[HSE06 on r2SCAN geometries] amorphous InGaZnO4 of low density (5.24 g/cm³), O atom (bonded to 2 In and 1 Zn; 3.15 Å from the defect) at interstitial H (charge -1; as H on metal; nearest metals In at 1.9 Å, In at 2.1 Å, Ga at 3.1 Å, Zn at 3.3 Å and Zn at 3.5 Å) (remark: such values missed their lab check; a learned potential made the glass; usually not the lowest form at this charge): C_Q(¹⁷O) = 6.23 MHz